Cu₃Mg₂Y₃ (P6₃/mcm) by r2SCAN -> volume 21.3 Å³ per atom